Computed values

Q: What does HSE give for a Si vacancy with added 4 H near the interface of Si3N4 on Si(001) (1.2 Å into the Si from interface 1) (remark: one site in one model; includes a wider rearrangement of the stack; the carrier is trapped on other atoms nearby; not checked against measurements)?
A: The binding energy (positive if bound) relative to 4 separate atoms of interstitial H 8.5 Å into the Si (Fermi level at mid-gap of Si) is 7.48 eV and the binding energy (positive if bound) relative to 4 separate atoms of interstitial H 8.5 Å into the Si (Fermi level at the CBM of Si) is 6.91 eV.